First-principles data

hexagonal molybdenum monocarbide (P-6m2), Ga impurity, chemical-potential range limited by precipitation of the pure elements or by vacancies forming spontaneously, without other compounds as competing phases
functional: PBEsol on r2SCAN geometries
remark: not checked against measurements
Q_int (equilibrium, Mo-rich, from the most stable site): 4.05 eV
Q_int (equilibrium, C-rich, from the most stable site): 4.50 eV

NbSi2 (P6222), dissolved Cd, rich limits set by the pure elements or spontaneous vacancies, ignoring other compounds
functional: PBEsol on r2SCAN geometries
remark: not checked against measurements
Q_int (equilibrium, Nb-rich, from the most stable site): 5.18 eV
Q_int (equilibrium, Si-rich, from the most stable site): 4.19 eV

orthorhombic molybdenum mononitride (Pnma), Be impurity, chemical-potential range limited by precipitation of the pure elements or by vacancies forming spontaneously, without other compounds as competing phases
functional: optB86b-vdW on r2SCAN geometries
remark: not checked against measurements; the perfect host can distort, which makes this less sure; this route is in doubt
Q_int (equilibrium, Mo-rich, from the most stable site): 4.59 eV
Q_int (equilibrium, N-rich, from the most stable site): 5.66 eV

hexagonal molybdenum monophosphide (P-6m2), W impurity, chemical-potential range limited by precipitation of the pure elements or by vacancies forming spontaneously, without other compounds as competing phases
functional: PBEsol on r2SCAN geometries
remark: not checked against measurements; this route is in doubt
Q_int (equilibrium, Mo-rich, from the most stable site): 8.12 eV
Q_int (equilibrium, P-rich, from the most stable site): 9.64 eV

cubic cobalt disilicide (Fm-3m), Re impurity, chemical-potential range limited by precipitation of the pure elements or by vacancies forming spontaneously, without other compounds as competing phases
functional: PBEsol on r2SCAN geometries
remark: not checked against measurements
Q_int (equilibrium, Co-rich, from the most stable site): 3.26 eV
Q_int (equilibrium, Si-rich, from the most stable site): 2.99 eV

TiSi2 (Cmcm), dissolved W, rich limits set by the pure elements or spontaneous vacancies, ignoring other compounds
functional: r2SCAN meta-GGA
remark: not checked against measurements
Q_int (equilibrium, Ti-rich, from the most stable site): 5.45 eV
Q_int (equilibrium, Si-rich, from the most stable site): 6.26 eV

orthorhombic nickel monosilicide (Pnma), Be impurity, chemical-potential range limited by precipitation of the pure elements or by vacancies forming spontaneously, without other compounds as competing phases
functional: r2SCAN meta-GGA
remark: not checked against measurements
Q_int (equilibrium, Ni-rich, from the most stable site): 3.22 eV
Q_int (equilibrium, Si-rich, from the most stable site): 2.27 eV

tetragonal iridium(IV) oxide (P42/mnm), Fe impurity, chemical-potential range limited by precipitation of the pure elements or by vacancies forming spontaneously, without other compounds as competing phases
functional: r2SCAN meta-GGA
remark: not checked against measurements
Q_int (equilibrium, Ir-rich, from the most stable site): 3.55 eV
Q_int (equilibrium, O-rich, from the most stable site): 6.41 eV

tetragonal elemental tantalum (P42/mnm), Fe impurity
functional: PBEsol on r2SCAN geometries
remark: the same calculation in r2SCAN missed its lab check
equilibrium interstitial diffusion activation energy Q, measured from its lowest-energy site: 2.79 eV

trigonal tantalum heminitride (P-31m), Fe impurity, chemical-potential range limited by precipitation of the pure elements or by vacancies forming spontaneously, without other compounds as competing phases
functional: r2SCAN meta-GGA
remark: not checked against measurements
Q_int (equilibrium, Ta-rich, from the most stable site): 4.33 eV
Q_int (equilibrium, N-rich, from the most stable site): 5.87 eV

hexagonal hafnium metal (P63/mmc), Ni impurity
functional: r2SCAN meta-GGA
remark: this method missed its lab check; this route is in doubt
equilibrium interstitial diffusion activation energy Q, measured from its lowest-energy site: 0.82 eV

IrSi (Pnma), dissolved Ni, rich limits set by the pure elements or spontaneous vacancies, ignoring other compounds
functional: RPBE on r2SCAN geometries
remark: not checked against measurements
Q_int (equilibrium, Ir-rich, from the most stable site): 2.47 eV
Q_int (equilibrium, Si-rich, from the most stable site): 3.80 eV

orthorhombic titanium monosilicide (Pnma), Mn impurity, chemical-potential range limited by precipitation of the pure elements or by vacancies forming spontaneously, without other compounds as competing phases
functional: PBEsol on r2SCAN geometries
remark: not checked against measurements
Q_int (equilibrium, Ti-rich, from the most stable site): 3.56 eV
Q_int (equilibrium, Si-rich, from the most stable site): 3.81 eV

cubic zirconium(IV) carbide (Fm-3m), Zn impurity, chemical-potential range limited by precipitation of the pure elements or by vacancies forming spontaneously, without other compounds as competing phases
functional: RPBE on r2SCAN geometries
remark: not checked against measurements
Q_int (equilibrium, Zr-rich, from the most stable site): 4.98 eV
Q_int (equilibrium, C-rich, from the most stable site): 4.10 eV

cubic tungsten mononitride (Pm-3m), Hf impurity, chemical-potential range limited by precipitation of the pure elements or by vacancies forming spontaneously, without other compounds as competing phases
functional: PBEsol on r2SCAN geometries
remark: not checked against measurements; this route is in doubt
Q_int (equilibrium, W-rich, from the most stable site): 6.39 eV
Q_int (equilibrium, N-rich, from the most stable site): 6.75 eV

tetragonal Ta4N5 (I4/m), Hf impurity, chemical-potential range limited by precipitation of the pure elements or by vacancies forming spontaneously, without other compounds as competing phases
functional: r2SCAN meta-GGA
remark: not checked against measurements
Q_int (equilibrium, Ta-rich, from the most stable site): 6.03 eV
Q_int (equilibrium, N-rich, from the most stable site): 7.99 eV

Nb2N (P-31m), dissolved Au, rich limits set by the pure elements or spontaneous vacancies, ignoring other compounds
functional: r2SCAN meta-GGA
remark: not checked against measurements; a lower, disordered structure isn't counted; this route is in doubt
Q_int (equilibrium, Nb-rich, from the most stable site): 4.44 eV
Q_int (equilibrium, N-rich, from the most stable site): 6.02 eV

cubic trinickel silicide (Pm-3m), Rh impurity, chemical-potential range limited by precipitation of the pure elements or by vacancies forming spontaneously, without other compounds as competing phases
functional: optB86b-vdW on r2SCAN geometries
remark: not checked against measurements
Q_int (equilibrium, Ni-rich, from the most stable site): 4.35 eV
Q_int (equilibrium, Si-rich, from the most stable site): 4.96 eV

cubic columbium carbide (Fm-3m), Sb impurity, chemical-potential range limited by precipitation of the pure elements or by vacancies forming spontaneously, without other compounds as competing phases
functional: optB86b-vdW on r2SCAN geometries
remark: not checked against measurements; this route is in doubt
Q_int (equilibrium, Nb-rich, from the most stable site): 10.76 eV
Q_int (equilibrium, C-rich, from the most stable site): 10.89 eV

Mo2C (Pbcn), dissolved V, rich limits set by the pure elements or spontaneous vacancies, ignoring other compounds
functional: PBEsol on r2SCAN geometries
remark: not checked against measurements
Q_int (equilibrium, Mo-rich, from the most stable site): 5.68 eV
Q_int (equilibrium, C-rich, from the most stable site): 5.98 eV

orthorhombic dinickel silicide (Pnma), Mn impurity, chemical-potential range limited by precipitation of the pure elements or by vacancies forming spontaneously, without other compounds as competing phases
functional: PBEsol on r2SCAN geometries
remark: not checked against measurements
Q_int (equilibrium, Ni-rich, from the most stable site): 4.63 eV
Q_int (equilibrium, Si-rich, from the most stable site): 4.71 eV

Mo3Si (Pm-3n), dissolved Ge, rich limits set by the pure elements or spontaneous vacancies, ignoring other compounds
functional: r2SCAN meta-GGA
remark: not checked against measurements; this route is in doubt
Q_int (equilibrium, Mo-rich, from the most stable site): 8.33 eV
Q_int (equilibrium, Si-rich, from the most stable site): 7.01 eV

WC (P-6m2), dissolved In, rich limits set by the pure elements or spontaneous vacancies, ignoring other compounds
functional: r2SCAN meta-GGA
remark: not checked against measurements
Q_int (equilibrium, W-rich, from the most stable site): 10.38 eV
Q_int (equilibrium, C-rich, from the most stable site): 10.84 eV

cubic nickel disilicide (Fm-3m), Cd impurity, chemical-potential range limited by precipitation of the pure elements or by vacancies forming spontaneously, without other compounds as competing phases
functional: PBEsol on r2SCAN geometries
remark: not checked against measurements
Q_int (equilibrium, Ni-rich, from the most stable site): 6.15 eV
Q_int (equilibrium, Si-rich, from the most stable site): 5.47 eV

trigonal divanadium nitride (P-31m), Rh impurity, chemical-potential range limited by precipitation of the pure elements or by vacancies forming spontaneously, without other compounds as competing phases
functional: RPBE on r2SCAN geometries
remark: not checked against measurements
Q_int (equilibrium, V-rich, from the most stable site): 4.12 eV
Q_int (equilibrium, N-rich, from the most stable site): 5.39 eV

orthorhombic zirconium disilicide (Cmcm), Al impurity, chemical-potential range limited by precipitation of the pure elements or by vacancies forming spontaneously, without other compounds as competing phases
functional: RPBE on r2SCAN geometries
remark: not checked against measurements
Q_int (equilibrium, Zr-rich, from the most stable site): 4.73 eV
Q_int (equilibrium, Si-rich, from the most stable site): 3.90 eV

hexagonal tantalum(III) nitride (P-62m), Ru impurity, chemical-potential range limited by precipitation of the pure elements or by vacancies forming spontaneously, without other compounds as competing phases
functional: r2SCAN meta-GGA
remark: not checked against measurements; may not be converged with the cell's size; this route is in doubt
Q_int (equilibrium, Ta-rich, from the most stable site): 7.01 eV
Q_int (equilibrium, N-rich, from the most stable site): 9.71 eV

cubic columbium (Im-3m), Be impurity
functional: optB86b-vdW on r2SCAN geometries
remark: the same calculation in r2SCAN missed its lab check
equilibrium interstitial diffusion activation energy Q, measured from its lowest-energy site: 1.77 eV

cubic hafnium(IV) carbide (Fm-3m), Na impurity, chemical-potential range limited by precipitation of the pure elements or by vacancies forming spontaneously, without other compounds as competing phases
functional: RPBE on r2SCAN geometries
remark: not checked against measurements
Q_int (equilibrium, Hf-rich, from the most stable site): 3.77 eV
Q_int (equilibrium, C-rich, from the most stable site): 4.89 eV